Computed values

Q: What does GGA-PBEsol give for a neutral scandium vacancy (VSc) (site 3 of 3) in InAg4Sc5 in P4/mmm (40-atom simulation cell, with respect to the elemental phases)?
A: The formation energy is 1.70 eV.

Task: estimate the mTASK result for Al2InP2Sb in Imm2.
Answer: electron band mass 0.23 m_e

Q: What does GGA-PBEsol give for a Pb2CsF5(100) slab in I4/mmm (11.8 Å slab) (remark: doubtful: the cell's symmetry or starting geometry may have kept it from a lower structure)?
A: The ionization energy is 5.01 eV.

Task: estimate the r²SCAN result for the (100) surface of CaRu2As2 in I4/mmm (4.2 Å film).
Answer: surface energy 1.50 J m-2

Q: What does MACE-MPA-0 (machine-learned potential) give for Al substituting for Cd in Cs3CdBr5 in I4/mcm (1 in 4)?
A: The substitutional energy is 0.26 eV.

Q: What does LDA give for In7YP8 in P4/mmm (two widely spaced dopants)?
A: The near-Fermi-level density of states (DOS, window half-width ≈ 0.4 eV) is 0.492 states/eV per atom.

Task: estimate the HSE result for a Ni2Ti6N(110) slab in C2/m (11.4 Å slab).
Answer: work function φ 3.42 eV

Q: What does SOGGA give for Li substituting for Pd (next to 3 In and 9 Pd) in Pd2CuIn in P3m1 (5.56% Li)?
A: The near-Fermi-level density of states (DOS, window half-width ≈ 0.4 eV) is 0.553 states/eV per atom.

Q: What does SevenNet-l3i5 (machine-learned potential) give for NiIr4Y5 in P4/mmm?
A: The volume per atom is 20.2 Å3/atom.

Q: What does GGA-PBEsol give for a neutral cobalt vacancy (VCo) (next to 2 Co and 10 Mn) in Co3Mn5 in Cmmm (supercell size: 32 atoms) (remark: doubtful)?
A: The mean outward displacement of first-shell atoms from the defect site is -0.031 angstrom and the maximum host-atom displacement is 0.057 angstrom.

Q: What does BEEF-vdW give for the (010) surface of LaYIrGa in Amm2 (8.3 Å film)?
A: The work function φ is 2.98 eV.

Q: What does PBEsol+D3(BJ) give for neutral antisite barium on the sodium sublattice (BaNa) in Ba3Na3AsSb2 in P-62m (27-atom simulation cell, with respect to the elemental phases) (remark: doubtful: it includes the strain energy of another functional's geometry)?
A: The formation energy is 0.08 eV.